Calculated properties

crystal	symmetry	method	remark	energy of mixing from Al4Sb3P and Al4As3P in the P-43m structure [meV/atom]
Al4SbAs2P	P-42m	SCAN	doubtful: it includes the strain energy of another functional's geometry	23.43